## pair of neutral Kr and Pt atoms in vacuum, interaction energy as a fraction of the bare internuclear repulsion, lowest state identified
scalar-relativistic r2SCAN results
remark: not checked against measurements
screening function at an interatomic distance of 0.35 Å: 0.0828
screening function at an interatomic distance of 0.4 Å: 0.0652
screening function at an interatomic distance of 0.45 Å: 0.0517
screening function at an interatomic distance of 0.5 Å: 0.0408
screening function at an interatomic distance of 0.6 Å: 0.0260
screening function at an interatomic distance of 0.7 Å: 0.0174

## wurtzite Al0.67Sc0.33N with Ga on 16.7% of the cation sites, (0001) film at +3% biaxial strain, one quasi-random Al24Sc16Ga8N48 cell, lowest unconstrained path found for polarization reversal in 48 formula units
DFT-LDA results
remark: not checked against measurements
ferroelectric switching energy barrier: 44.2 meV per formula unit

## clean Si(001)-2×1, with one Ga atom just under the site, reaction AsH3(g) → AsH2* + H* (dissociative adsorption) at the two atoms of one dimer (bare Si and bare Si), 2.36 nm² cell
r2SCAN+rVV10 results
difference in zero-point energy between the transition state and the separated reactants: -0.01 eV
zero-point vibrational energy (ZPVE) correction to the reaction energy of the product relative to the separated reactants: 0.07 eV

## Ru(EtCp)(dmpd) adsorbed on Ru(10-11), dmpd: 2,4-dimethylpentadienyl
detailed balance with unit sticking on rev-vdW-DF2 results
remark: this method missed its lab check on binding energies
log10 of the desorption rate constant in s⁻¹ at 200 °C: -1.7
log10 of the desorption rate constant in s⁻¹ at 300 °C: 1.8
log10 of the desorption rate constant in s⁻¹ at 400 °C: 4.1

## cleavage of nitrogen from surface-bound CH2N, with CH2 and N both staying adsorbed, on Mo5Si3(110) terminated by silicon
rev-vdW-DF2 results
remark: this method missed its lab check
barrier height from the adsorbed reactant to the transition state: 1.43 eV

## amorphous Si3N4 with 4.3 NH2 and 4.3 NH per nm², carrying the product of Mo(CO)6 → Mo(CO)5* + CO, reaction Mo(CO)5* + H2 → Mo(CO)4(H2)* + CO, lateral cell area: 1.16 nm²
r2SCAN+rVV10 results
remark: one patch of a glass that a learned potential made; the slab has a lower form
Mo–H separation at the saddle point for the bond that forms: 2.67 Å
d_TS(Mo–C) of the bond cleaved in the reaction: 3.23 Å
lower bound on the imaginary frequency of the transition state: 153 1/cm

## polar orthorhombic (Pca21) Hf0.5Zr0.5O2 with Ce on 18.8% of the cation sites, stress-free, one quasi-random Hf13Zr13Ce6O64 cell, uniform polarization reversal with oxygen crossing the cation planes, through Pbcm
r2SCAN+rVV10 results
remark: this method missed its lab check; real films switch at far lower fields
intrinsic coercive field for forward switching, from the steepest slope of the energy path: 13.2 MV/cm
intrinsic E_c from the steepest slope of the path (backward): 13.0 MV/cm

## Si(001)-(2×1) with no spectator adsorbates around the reaction site, reaction C(CH3)3* → H* + CH2C(CH3)2(g) (β-hydride elimination; the group's β H atom goes to a surface Si atom that is two bonds from its site) at the two atoms of one dimer (Si-C(CH3)3 and Si-H), 2.36 nm² slab cell
r2SCAN+rVV10 results
TS distance between the H and Si atoms that become bonded: 1.56 Å
TS bond length of the C–H bond that is cleaved: 1.96 Å
TS bond length of the shorter of the two Si–C bonds that are cleaved: 2.13 Å
transition-state interatomic distance of the Si–C bond broken in the reaction, larger of two values: 2.91 Å
lower bound on the imaginary frequency of the transition state: 552 1/cm

## a-SiBCN (8 at.% H, Si28B24N54C8H10 supercell), reaction Si-C + H2O → Si-OH + H-C of one molecule with one Si-C bond, at a representative 2.01 Å Si–C bond, with the attacked Si coordinated by 2 N and 2 C, and the leaving C by 4 Si at 91°, 115° and 117° to that bond
transition-state theory on r2SCAN+rVV10 results
remark: not checked against measurements; the glass is a bond-switching model; rough, as the saddle's unstable mode wasn't resolved; no tunnelling or back reaction
log10 of the attempt frequency in s⁻¹ at 25 °C, including the zero-point energy factor: 13.3
log10 of the attempt frequency in s⁻¹ at 400 °C, including the zero-point energy factor: 13.1
log10 of the attempt frequency in s⁻¹ at 900 °C, including the zero-point energy factor: 13.0

## GaF3(01-12) with one added GaF3 unit, reaction Ga* + 3 F* + Sn(acac)2(g) → GaF2(acac)(g) + SnF(acac)(g) at the added Ga atom (originally bonded to 6 F), lateral cell area of 2.01 nm²
HSE06-D3(BJ)//r2SCAN+rVV10 results
remark: r2SCAN+rVV10 missed its lab check on which materials etch
overall reaction energy per atom removed: 1.19 eV

## non-crystalline SiO2 with 4.1 surface OH groups per square nanometer, reaction O-H* + TiI4 → O-TiI3* + HI, in-plane cell area 1.45 nm², pressure of the gas 10 Pa
transition-state theory on ωB97M-V//r2SCAN+rVV10 results
remark: not checked against measurements; one patch of a glass that a learned potential made; the slab has a lower form
E_a for desorption of the gaseous product (Arrhenius, 250 °C): 0.17 eV
base-10 logarithm of the product desorption rate constant in s⁻¹ at 250 °C: 12.7

## zincblende Si0.5Ge0.5, iron atom occupying a silicon lattice site, ordered alloy, total magnetic moment 5 μB for q = -1 and 4 μB for q = -2
DFT (r2SCAN) results
remark: one charge would lose its carrier to a band; this method missed its lab check
(-1/-2) charge transition level above the VBM: 0.87 eV
(-1/-2) charge transition level below the CBM: -0.09 eV

## electron-attachment-induced cleavage of vapor-phase SnF3Br into neutral SnF3 and the atomic bromine anion
CCSD(T)//ωB97X-D3(BJ) results
remark: not checked against measurements
0 K thermochemical threshold energy: -0.15 eV

## a free-standing (112) film of 8 cation layers cut from tetragonal (P42/nmc) Hf0.5Zr0.5O2, indexed on a 3.6 × 3.6 × 5.2 Å cell, Hf and Zr in alternate planes, in-plane lattice relaxed, with areas as cut, bare
one-shot HSE06 on r2SCAN+rVV10 orbitals and geometries results
remark: not checked against measurements; the film left that phase as it relaxed, and what it became depends on the search; the k-mesh can miss a band edge
ionisation energy (mean of both faces): 6.69 eV
E_ea averaged over the two sides: 1.42 eV
computed bandgap (counting any surface states): 5.28 eV

## surface reaction CNH_ads → CN_ads + H_ads on RhAl(110), Al/Rh termination
harmonic transition-state theory on optB88-vdW//rev-vdW-DF2 results
remark: the same calculation in rev-vdW-DF2 missed its lab check on barriers
log10 of the forward rate constant in s⁻¹ at 200 °C: 3.6
log10 of the forward rate constant in s⁻¹ at 300 °C: 5.2
log10 of the forward rate constant in s⁻¹ at 400 °C: 6.3
log10 k_b (s⁻¹ per site, unit coverages) at 300 °C: 4.5

## interfacial Ag in the Cu(111)/N-TaN(0001) coincidence interface (N-terminated TaN, WC structure type), A = 0.66 nm² per solute, coincidence lattice of 4:3 surface meshes, azimuthal rotation 30°, TaN strained by -0.6% and -0.6%
DFT (PBEsol) results
remark: the same calculation in r2SCAN missed its lab check; an idealized interface, with no sites tried inside the TaN; the fracture surfaces are metastable
Rice-Wang change in work of separation per solute atom, solute on the Cu fracture surface (negative if embrittling): -0.48 eV

## N on O's site in amorphous In-Ga-Zn oxide (In:Ga:Zn = 4:2:3), at an O site originally bonded to In at 2.07 Å, In at 2.10 Å, In at 2.17 Å
HSE06 (relaxed in HSE06) results
remark: a learned potential made the glass; not checked against measurements, and a related check on crystals missed; one site in one model
energy change on filling the oxygen vacancy from ½N2 (charge 0 before and -1 after, Fermi level at the conduction band edge, negative if favourable): 1.53 eV
energy change on filling the oxygen vacancy from ½N2 (charge +2 before and -1 after, Fermi level at the conduction band edge, negative if favourable): 1.64 eV

## hexagonal B3Rh7 [P6_3mc, no. 186], r²SCAN geometry
r2SCAN + SOC + Boltzmann transport with a constant relaxation time results
remark: the same calculation in r2SCAN missed its lab check on Hall coefficients for a constant mean free path
weak-field ordinary Hall coefficient at 295 K with the magnetic field along the a axis: -0.411 ×10⁻¹⁰ m³/C
295 K low-field ordinary Hall coefficient (B along c, electrons negative, holes positive): 3.17 ×10⁻¹⁰ m³/C
directional mean of the ordinary Hall coefficient for ω_cτ ≪ 1 at 295 K (R_H < 0 for electrons): 0.781 ×10⁻¹⁰ m³/C

## gas-phase abstraction from NbF5 by atomic hydrogen to form NbF4 and HF
transition-state theory with Eckart tunneling on PBE0-D3(BJ)//ωB97X-D3(BJ) results
remark: not checked against measurements
log₁₀ of the rate coefficient in cm³ molecule⁻¹ s⁻¹ at 100 °C in the high-pressure limit: -18.1
log₁₀ of the rate coefficient in cm³ molecule⁻¹ s⁻¹ at 200 °C in the high-pressure limit: -16.5
log₁₀ of the rate coefficient in cm³ molecule⁻¹ s⁻¹ at 300 °C in the high-pressure limit: -15.4
log₁₀ of the rate coefficient in cm³ molecule⁻¹ s⁻¹ at 400 °C in the high-pressure limit: -14.7

## the gas-phase reaction Ag(OEt) → AgH + MeCHO
transition-state theory on r2SCAN-D4//PBE0-D3(BJ) results
remark: not checked against measurements
common logarithm of the unimolecular rate coefficient in the high-pressure limit (s⁻¹), 200 °C: 1.2
common logarithm of the unimolecular rate coefficient in the high-pressure limit (s⁻¹), 300 °C: 3.4
common logarithm of the unimolecular rate coefficient in the high-pressure limit (s⁻¹), 400 °C: 4.9

## gas-phase SiH4 activation by RhCl(CO) through oxidative addition to yield RhH(SiH3)Cl(CO)
PW6B95-D3(BJ)//ωB97X-D3(BJ) results
remark: the same calculation in ωB97M-V missed its lab check on activation energies
enthalpic barrier at 298 K from infinitely separated reactants along the triplet reaction path: 58.3 kJ mol⁻¹

## reduced-density amorphous InGaZnO4 (ρ = 5.24 g cm⁻³), O atom (bonded to 3 Zn; 2.99 Å from the defect) at an O vacancy (charge +2; the missing O was bonded to 1 In, 1 Ga and 1 Zn; nearest metals In at 2.2 Å, Zn at 2.7 Å, Ga at 2.8 Å, Zn at 3.0 Å and Zn at 3.2 Å)
DFT (r2SCAN) results
remark: such values missed their lab check; a learned potential made the glass
¹⁷O C_Q: 4.03 MHz
EFG asymmetry parameter η: 0.54

## β-Ga2O3 [C2/m], Ti on Ga's site, on the 4i site with 6 O neighbours at a mean 2.00 Å
DFT (r2SCAN) results
Ti–O nearest-neighbour bond length for charge +1: 1.89 Å
Ti displacement from the ideal lattice site, charge state +1: 0.07 Å

## rhombohedral AlF3, magnesium interstitial defect
r2SCAN with HSE06 band edges results
remark: a further charge may be stable; a lower state may be missing; the guest may have taken a host atom's site
lowest stable defect charge state: 0.00 e

## monoclinic O2Zr, tellurium atom occupying an oxygen lattice site, at the O site with 4 Zr neighbors (average distance 2.21 Å), spin moment 1 μB in the +5 charge state and 0 μB in the +4 charge state, with the +5 charge state in a metastable structure
DD-r2SCAN + one-dimensional multiphonon theory with HSE06 coupling results
remark: it has rearranged away from the named sites; one charge is never the lowest (negative U); an unsure charge correction; the host also self-traps holes; the repulsion is overstated; such values missed their lab check badly, and real capture can be far faster
direct NMP hole capture cross section, 300 K, charge state +4: 2.4e-23 cm²

## a-InGaO (In:Ga = 1:1), O atom (of a hydroxyl; neighbours Ga at 1.94 Å (which has 4 O), In at 2.15 Å (5 O); H at 0.970 Å; 0.97 Å from the defect) at interstitial H (charge -1; as a hydroxyl; nearest metals Ga at 2.4 Å, In at 2.6 Å, Ga at 2.9 Å, Ga at 3.0 Å and Ga at 3.1 Å)
DFT (r2SCAN) results
remark: such values missed their lab check; a learned potential made the glass; metals trap two of the electrons, and in HSE06 such forms are almost never as stable as charge +1; includes a lasting rearrangement of the glass
¹⁷O C_Q: -6.79 MHz
EFG asymmetry parameter η: 0.68

## anatase TiO2 with 1 Be for Ti and 1 O vacancy in 12 formula units, lowest arrangement found, stress-free
DFT (PBEsol) results
remark: the same calculation in r2SCAN+rVV10 missed its lab check; these methods wrongly put other TiO2 phases below rutile
ΔE_tot w.r.t. the rutile-type phase: -61.2 meV per formula unit

## 3R-MoS2 [R3m], Cl on S's site, on the 3a site with 3 Mo neighbours at a mean 2.40 Å
hybrid DFT (HSE06) results
remark: a charge may not be stable; this method missed its lab check
lowest stable defect charge state: -1 e

## an adatom of K on free-standing monolayer 1T-ZrS2
hybrid DFT (HSE06) results
remark: depends on the cell's size; not checked against measurements
zero-charge defect formation energy, bcc potassium metal reservoir: -1.82 eV

## gas-phase EI fragmentation pathway Ta(SiCl3)Cl4 + e⁻ → Ta(SiCl3)Cl3 + Cl⁺ + 2e⁻
ωB97M-V//ωB97X-D3(BJ) results
remark: not checked against measurements
0 K thermochemical threshold energy: 16.68 eV

## SiClF adsorbate on TaSi2(10-12), Si-terminated
rev-vdW-DF2 results
remark: this method missed its lab check
reaction energy of formation from gaseous HF, SiH4, HCl and H2: -2.50 eV

## reaction Co(iPr-dad)2* → Co(iPr-dad)* + iPr-dad* on Si-terminated CoSi2(111), iPr-dad: 1,4-diisopropyl-1,4-diazabutadiene
RPBE//rev-vdW-DF2 results
remark: this method puts whole depositions too far uphill
ΔE_rxn (species adsorbed separately): -2.01 eV